Crystal	Space group	Method	net magnetic moment μ [μ_B/atom]
Sr4ScTaO8 (strontium scandium tantalum oxide)	Cmmm	r²SCAN	0.00
Li2TaO3 (lithium tantalum oxide)	P21/m	r²SCAN	0.00
MnFe3In4O12 (manganese iron indium oxide)	Pmmn	r2SCAN+U	0.00
Ba2GeSiP4	P42/nnm	r²SCAN	0.00